Calculated properties

compound, space group, case, functional, remark, result
La3B2N4, Immm, "r2SCAN structure, axes a < b < c", HSE06, -, ballistic conductance per unit area across the (001) plane 0.122 ×10¹⁵ S/m²; ballistic conductance per unit area across the (100) plane 0.214 ×10¹⁵ S/m²; ballistic conductance per unit area across the (010) plane 0.171 ×10¹⁵ S/m²; ballistic conductance per unit area across the (110) plane 0.195 ×10¹⁵ S/m²; ballistic conductance per unit area across the (101) plane 0.205 ×10¹⁵ S/m²; ballistic conductance per unit area across the (011) plane 0.159 ×10¹⁵ S/m²
tetragonal ScCu2Si2, "I4/mmm, tetragonal", -, LAK, not checked against measurements, ballistic conductance per unit area across the (001) plane 0.388 ×10¹⁵ S/m²; ballistic conductance per unit area across the (100) plane 0.414 ×10¹⁵ S/m²; ballistic conductance per unit area across the (110) plane 0.400 ×10¹⁵ S/m²; ballistic conductance per unit area across the (101) plane 0.414 ×10¹⁵ S/m²; ballistic conductance per unit area across the (111) plane 0.399 ×10¹⁵ S/m²; orientation-averaged ballistic conductance per unit area 0.406 ×10¹⁵ S/m²
Chevrel phase InMo6Se8, "R-3, rhombohedral", relaxed using the r2SCAN functional, r2SCAN, -, ballistic conductance per unit area across the (0001) plane 0.184 ×10¹⁵ S/m²; ballistic conductance per unit area across the (10-10) plane 0.172 ×10¹⁵ S/m²; ballistic conductance per unit area across the (11-20) plane 0.173 ×10¹⁵ S/m²; ballistic conductance per unit area across the (10-11) plane 0.176 ×10¹⁵ S/m²
cubic MgIn3, "Pm-3m, cubic", -, TASK, not checked against measurements, ballistic conductance per unit area across the (001) plane 0.715 ×10¹⁵ S/m²; ballistic conductance per unit area across the (110) plane 0.740 ×10¹⁵ S/m²; ballistic conductance per unit area across the (111) plane 0.723 ×10¹⁵ S/m²; orientation-averaged ballistic conductance per unit area 0.730 ×10¹⁵ S/m²
δ-Pd2Al3, -, relaxed using the r2SCAN functional, PBEsol, -, ballistic conductance per unit area across the (0001) plane 0.453 ×10¹⁵ S/m²; ballistic conductance per unit area across the (10-10) plane 0.566 ×10¹⁵ S/m²; ballistic conductance per unit area across the (11-20) plane 0.556 ×10¹⁵ S/m²; ballistic conductance per unit area across the (10-11) plane 0.540 ×10¹⁵ S/m²
orthorhombic Na3Cu4S4, "Pbam, orthorhombic", "r2SCAN-relaxed structure, c < a < b", r2SCAN, -, ballistic conductance per unit area across the (001) plane 0.354 ×10¹⁵ S/m²; ballistic conductance per unit area across the (100) plane 0.0307 ×10¹⁵ S/m²; ballistic conductance per unit area across the (010) plane 0.0237 ×10¹⁵ S/m²; ballistic conductance per unit area across the (110) plane 0.0299 ×10¹⁵ S/m²; ballistic conductance per unit area across the (101) plane 0.315 ×10¹⁵ S/m²; ballistic conductance per unit area across the (011) plane 0.343 ×10¹⁵ S/m²
hexagonal Li2ZnGe, "P63/mmc, hexagonal", relaxed using the r2SCAN functional, HSE06, -, ballistic conductance per unit area across the (0001) plane 0.0604 ×10¹⁵ S/m²; ballistic conductance per unit area across the (10-10) plane 0.161 ×10¹⁵ S/m²; ballistic conductance per unit area across the (11-20) plane 0.161 ×10¹⁵ S/m²; ballistic conductance per unit area across the (10-11) plane 0.151 ×10¹⁵ S/m²
orthorhombic Y3Zn11, "Immm, orthorhombic", "r2SCAN-relaxed structure, a < b < c", r2SCAN, -, ballistic conductance per unit area across the (111) plane 0.539 ×10¹⁵ S/m²
NiAs-type RhTe, -, -, RPBE, not checked against measurements, ballistic conductance per unit area across the (0001) plane 0.919 ×10¹⁵ S/m²; ballistic conductance per unit area across the (10-10) plane 0.690 ×10¹⁵ S/m²; ballistic conductance per unit area across the (11-20) plane 0.705 ×10¹⁵ S/m²; ballistic conductance per unit area across the (10-11) plane 0.739 ×10¹⁵ S/m²; orientation-averaged ballistic conductance per unit area 0.753 ×10¹⁵ S/m²
SrAg4Sb2, R-3m, r2SCAN structure, HSE06, -, ballistic conductance per unit area across the (0001) plane 0.0818 ×10¹⁵ S/m²; ballistic conductance per unit area across the (10-10) plane 0.101 ×10¹⁵ S/m²; ballistic conductance per unit area across the (11-20) plane 0.101 ×10¹⁵ S/m²; ballistic conductance per unit area across the (10-11) plane 0.102 ×10¹⁵ S/m²
trigonal Pd2In3, "P-3m1, trigonal", -, r2SCAN, not checked against measurements, ballistic conductance per unit area across the (0001) plane 0.421 ×10¹⁵ S/m²; ballistic conductance per unit area across the (10-10) plane 0.539 ×10¹⁵ S/m²; ballistic conductance per unit area across the (11-20) plane 0.524 ×10¹⁵ S/m²; ballistic conductance per unit area across the (10-11) plane 0.516 ×10¹⁵ S/m²; orientation-averaged ballistic conductance per unit area 0.506 ×10¹⁵ S/m²
orthorhombic LaNi, "Cmcm, orthorhombic", "relaxed using the r2SCAN functional, a the shortest axis and b the longest", PBEsol, -, ballistic conductance per unit area across the (111) plane 0.692 ×10¹⁵ S/m²